Simulation summary

HSE06 gives an Ir-on-Al substitution (Ir<sub>Al</sub>) in α-aluminum oxide (charge -2, spin 1, about C3 symmetry, nucleus: Al with 6 O at 1.81 to 2.08 Å, 2.76 Å from the atom with the most spin, mean of 3 alike) (remark: this charge is never the stable one; the isotropic part lacks core polarization) a ²⁷Al isotropic hyperfine coupling constant of -2.59 MHz and an axial part b of the aluminum-27 hyperfine interaction (A∥ = A<sub>iso</sub> + 2b) of 0.80 MHz. PBEsol on HSE06 geometries gives a Ti-on-Al substitution next to a Mg-on-Al substitution (Ti<sub>Al</sub>–Mg<sub>Al</sub>) in 2H-aluminum nitride (charge +1, spin 1/2, about Cs symmetry, nucleus: Al with 4 N at 1.89 Å, 2.87 Å from the atom with the most spin) (remark: rough, as it's sensitive to the k-mesh; the isotropic part lacks core polarization) a ²⁷Al isotropic hyperfine coupling constant of 3.08 MHz and an axial part b of the aluminum-27 hyperfine interaction (A∥ = A<sub>iso</sub> + 2b) of 0.32 MHz. HSE06 predicts that a B-on-Si substitution next to an Al-on-Si substitution (B<sub>Si</sub>–Al<sub>Si</sub>) in 3C-silicon carbide (3C polytype, charge -1, spin 1/2, about Cs symmetry, nucleus: Al with 4 C at 1.96 to 2.12 Å, part of the defect, 2.12 Å from the atom with the most spin) (remark: the isotropic part lacks core polarization) has a ²⁷Al isotropic hyperfine coupling constant of -17.1 MHz and an axial part b of the aluminum-27 hyperfine interaction (A∥ = A<sub>iso</sub> + 2b) of 15.1 MHz.